Task: estimate the HSE06 on r2SCAN geometries result for a Zn atom (bonded to 5 O at 1.99 to 2.21 Å) in amorphous indium zinc oxide with an atomic In:Zn ratio of 1:2 (melt-quench model no. 7, without defects) (remark: such values missed their lab check; a learned potential made the glass).
Answer: ⁶⁷Zn quadrupolar coupling constant C_Q 11.9 MHz

Task: estimate the r2SCAN result for a Zn atom (bonded to 4 O; 2.86 Å from the defect) at interstitial H (charge -1; as a hydroxyl; nearest metals Zn at 2.4 Å, In at 2.6 Å, In at 2.7 Å, Ga at 2.9 Å and Zn at 2.9 Å) in amorphous 1:1:2 indium-gallium-zinc oxide (remark: such values missed their lab check; a learned potential made the glass; it may ionize in a larger cell; metals trap two of the electrons, and in HSE06 such forms are almost never as stable as charge +1; includes a lasting rearrangement of the glass).
Answer: ⁶⁷Zn quadrupolar coupling constant C_Q 23.1 MHz and ηQ 0.45